## CV2 (P-3m1)
HSE06 results
remark: without LO-TO splitting
highest zone-center phonon: 704 cm⁻¹

## ScGa₂AlN₄ (Cmmm), +1% biaxial strain in the (010) plane
r2SCAN results
remark: without LO-TO splitting
highest zone-center phonon: 700 cm⁻¹

## WPt₃ (Pm3̄m), on the lattice of WNi3
r2SCAN results
remark: without LO-TO splitting
highest zone-center phonon: 299 cm⁻¹

## MgZrO₃ (R3̄c)
r2SCAN results
remark: without LO-TO splitting
highest zone-center phonon: 750 cm⁻¹